Computed values

A (110) slab of tetragonal Nb2Ti3N5 (I4/mmm, tetragonal) (4.3 Å film) was studied in GGA-PBE, where its vacuum work function equals 2.62 eV.
A (010) slab of monoclinic ordered In0.25Al0.75As (Cm, monoclinic) (10.2 Å film) was studied in GGA-PBEsol, where its E_vac − E_VBM equals 5.25 eV.
Within SevenNet-0 (machine-learned potential), a neutral vacant Si site in tetragonal NiCoSi4 (P4/mmm, tetragonal) (24-atom cell, from the pure elements) is found to have a defect formation enthalpy ΔH_f of 0.81 eV.
Within GGA-PBE, cubic ordered SnAs0.25P0.75 (Pm-3m, cubic) is found to have a ρ of 5.915 g/cc, a mean nearest-neighbour distance of 2.825 Å, a cell parameter a of 5.651 Å, a mean bond length at the P site for 6-fold coordination of 2.825 Å and a mean bond length at the As site for 6-fold coordination of 2.825 Å.
A two-dimensional structure of PtSSe was studied in GGA-PBE (remark: doubtful), where its E_vac − E_VBM equals 5.62 eV.
A (010) slab of monoclinic ordered GaP0.4As0.4Sb0.2 (Cm, monoclinic) (4.0 Å film) was studied in PBE0@PBE, where its E_vac − E_VBM equals 5.98 eV.
Within PET-OMAD-S (machine-learned potential), a neutral Te-on-Ir antisite defect (site 1 of 3) in triclinic Ir3Te4Se4 (P-1, triclinic) (33-atom cell, from the pure elements) is found to have a defect formation enthalpy ΔH_f of 1.74 eV.
Within GGA-PBEsol, tetragonal TaZrC2 (P4/mmm, tetragonal) is found to have a mean density of states in a window of roughly ±0.2 eV centred on E_F of 0.284 states/eV per atom and a mean Fermi speed of 7.512 10⁵ m/s.
A neutral vacant Mo site in a sheet of molybdenum diselenide (under -1% of biaxial strain in its plane, 36-atom cell) was studied in GGA-PBEsol, where its cell spin magnetic moment equals 2 Bohr magnetons and its maximum local spin moment equals 0.122 Bohr magnetons.
A (110) slab of orthorhombic ordered Ge0.5Si0.5O2 (C222_1, orthorhombic) (15.2 Å film) was studied in HSE06@PBE, where its calculated minimum vertical band gap equals 6.032 eV.
Within GGA-PBEsol, orthorhombic ZnCo3Fe2O8 (Imm2, orthorhombic) is found to have a ρ of 6.173 g/cc, a mean nearest-neighbour distance of 1.906 Å, a cell parameter a of 5.597 Å, a b of 5.720 Å, a c-axis lattice parameter of 8.098 Å and a mean bond length at the Fe site for 4-fold coordination of 1.912 Å.
Within r2SCAN meta-GGA, layered hexagonal aluminum nitride is found to have a cell parameter a of 3.292 Å and a c-axis lattice parameter of 4.128 Å.
The (10-10) surface of NiAs-type NiBi (P63/mmc) (14.2 Å film) was studied in DFT-LDA (remark: doubtful: it includes the strain energy of another functional's geometry), where its surface formation energy equals 1.07 J m⁻².
Within HSE06@PBE, the (11-20) surface of B2NP (P3m1) (4.3 Å film) is found to have a calculated minimum vertical band gap of 1.629 eV.
Cu at the Co position in orthorhombic PtCoSi2 (Pmc2_1, orthorhombic) (1 in 8) was studied in r2SCAN meta-GGA, where its mean density of states in a window of roughly ±0.4 eV centred on E_F equals 0.242 states/eV per atom.
Within PBEsol0, a neutral O vacancy (site 3 of 4) in a sheet of W4S3O5 (36-atom cell) (remark: doubtful) is found to have an E_vac − E_VBM of 5.98 eV.
Within PBEsol+D3(BJ), wurtzite zinc selenide (remark: doubtful: it includes the strain energy of another functional's geometry) is found to have an E_form of -0.59 eV per atom. Measurements on ZnSe (F-43m) find a formation enthalpy of -163 kJ/mol (298 K).
A neutral Ba vacancy in BaLaAlO4 (I4mm) (35-atom cell) was studied in GGA-PBEsol, where its average displacement of first-nearest-neighbor atoms away from the defect site equals 0.072 Å and its max. displacement of host atoms equals 0.116 Å.
Within GGA-PBEsol, chalcopyrite magnesium silicon nitride is found to have a volume of 10.6 Å^3/atom.
Within DFT-LDA, orthorhombic CoTiSi4 (Amm2, orthorhombic) (remark: doubtful: it includes the strain energy of another functional's geometry) is found to have an E_form of -0.37 eV per atom.
Within MACE-MPA-0+D3(BJ) (machine-learned potential), a two-dimensional structure of monoclinic germanium phosphide (C2/m, monoclinic) (1 layer) is found to have a cleavage energy of 0.59 J m⁻².
tetragonal ordered Sr0.5Ca0.5Zr0.5Ti0.5O3 (I-4, tetragonal) was studied in MACE-MPA-0 (machine-learned potential) (remark: doubtful: the cell and its end members may not have kept one structure), where its mixing enthalpy with respect to I4/m Sr2ZrTiO6 and I4/m Ca2ZrTiO6 equals 1.056 meV per atom.
Zn at the Ga position in trigonal GaCu2ScO4 (P-3m1, trigonal) (1 in 4) was studied in MACE-MPA-0 (machine-learned potential), where its ΔE_sub equals 1.37 eV.
Within GGA-PBE, a (001) slab of cubic BiNaSe2 (Fd-3m, cubic) (15.1 Å film) is found to have an E_vac − E_CBM of 3.49 eV.
Within GGA-PBEsol, orthorhombic Co2MnMoP2 (Pmn2_1, orthorhombic) is found to have a volume of 11.4 Å^3/atom.
Within r2SCAN+rVV10+SOC, SnPtS4 (P2/m) is found to have a CBM effective mass of 0.56 m₀.
Within DFT-LDA, monoclinic PdPTe (Cm, monoclinic) is found to have an E_form of -0.21 eV per atom.
Within DFT-LDA, a slab model of the (10-10) surface of zirconium nitride (about 11 Å thick, with C for the outermost N) (remark: doubtful) is found to have a mean density of states in a window of roughly ±0.2 eV centred on E_F of 0.422 states/eV per atom.
Within vdW-DF-C09, a (10-10) slab of trigonal Sn2MgBr6 (P-31m, trigonal) (18.2 Å film) is found to have a calculated band gap E_g of 1.89 eV.
Within GGA-PBE, the (010) surface of marcasite FeS2 (Pnnm) (13.5 Å film) (remark: doubtful) is found to have a calculated minimum vertical band gap of 0.378 eV.
A two-dimensional structure of rhombohedral Sn3S2Se4 (R3, rhombohedral) (1 layer) was studied in r2SCAN+rVV10 (remark: doubtful), where its E_vac − E_VBM equals 6.57 eV.
3R-MoSSe (R3m) was studied in PBE+D3(BJ), where its volume equals 18.4 Å^3/atom.